oxygen vacancy (V_O) close to the interface between amorphous Al2O3 and amorphous SiO2, interface 1, depth 3.7 Å into a-Al2O3, 3 aluminum neighbors | HISS (remark: one site in one model; includes a wider rearrangement of the stack; not converged with the cell's size; a lower structure may be missing; the same calculation in HSE06 missed its lab check) | transition level above valence band of amorphous Al2O3 (+2/0) 4.18 eV